Computed values

| Formula | Symmetry | System | Method | VBM depth below vacuum [eV] |
|---|---|---|---|---|
| orthorhombic Pb2SeTe | Pmc2_1 | (110) surface plane, 9.5 Å thin film | PBEsol | 4.47 |
| cubic ScN | - | (001) surface plane, 18.0 Å thin film | HSE06 | 3.98 |